DFT results

At the r2SCAN+rVV10 level, a surface N atom (bonded to H and 2 Si, and to Al of the adsorbate; 0.8 Å below the adsorbate-free surface's top heavy atom) beside intact adsorbed AlMe2Cl on a-Si3N4 whose surface holds 4.3 F and 4.3 NH per nm² (surface coverage 0.86 nm⁻²) (remark: one small patch, and a learned potential made the glass; the surface is metastable, as it has a lower form) shows a length of the N–H bond of 1.02 Å, a length of the shortest nitrogen–silicon bond of 1.79 Å, a d_max(N–Si) of 1.81 Å and a substrate–adsorbate bond distance d(N–Al) of 2.03 Å.